Simulation summary

| Formula | System | Functional | Remark | ¹⁷O quadrupolar coupling constant C_Q [MHz] |
|---|---|---|---|---|
| low-density non-crystalline InGaZnO4 (mass density 5.24 g/cm³) | O atom (bonded to 2 Ga and 1 Zn; 3.87 Å from the defect) at an O vacancy holding one H (charge -1; as H on metal; the missing O was bonded to 1 Ga and 2 Zn; nearest metals Zn at 1.6 Å, Ga at 1.7 Å, Zn at 2.1 Å, Zn at 2.8 Å and Zn at 3.7 Å) | LAK on r2SCAN geometries | such values missed their lab check; a learned potential made the glass; it may ionize in a larger cell; metals trap two of the electrons, and in HSE06 such forms are almost never as stable as charge +1 | -4.47 |